Task: estimate the rev-vdW-DF2//r2SCAN+rVV10 result for the etch step (*Si)GeH2(OH) + H2O(g) → *SiH + GeH2(OH)2(g) (H2O breaking the last Ge-Si back bond) on H-Si(111) surface with each top Si atom singly terminated (1.15 nm² slab model) (remark: not checked against measurements; the reference surface relaxed to a lower form).
Answer: adsorption energy before reaction (negative if bound) -0.35 eV, reaction energy (from the separated reactants to the separated products) 0.18 eV, reaction energy (from the separated reactants to the adsorbed products, before desorption) 0.01 eV and desorption energy of the gaseous product 0.17 eV

Q: What does HSE06-D3(BJ)//r2SCAN+rVV10 with a CCSD(T) cluster correction give for the etch step (*O)3SiF + CF4(g) → (*O)2SiF2 + *OCF3 (CF4 breaking the Si-O back bond) on (101) surface of α-cristobalite SiO2 with a single-silanol density of 4.9 nm⁻² (1.63 nm² slab model) (remark: not checked against measurements)?
A: The adsorption energy before reaction (negative if bound) is -0.17 eV and the reaction energy (from the separated reactants to the product) is 0.45 eV.